Simulation summary

- TiGeTe6 (C2/m), neutral Te monovacancy, 4i site at (0.35, 0, 0.98), Te-rich conditions: r2SCAN+rVV10 formation energy of the unrelaxed defect 0.89 eV, change in total magnetic moment 0.0 Bohr magnetons
- W2SeS3 (Pm), neutral Se vacancy, Se-rich: r2SCAN+rVV10 formation energy of the unrelaxed defect 3.15 eV, change in total magnetic moment 0.0 Bohr magnetons
- MnP-type PdGe (Pnma), neutral Pd vacancy, Pd-rich: DFT-r2SCAN formation energy of the unrelaxed defect 1.95 eV, change in total magnetic moment 0.0 Bohr magnetons
- Zn2CuCa2P3 (P63/mmc), neutral Ca monovacancy, Ca-rich: DFT-r2SCAN formation energy of the unrelaxed defect 3.16 eV, change in total magnetic moment 0.0 Bohr magnetons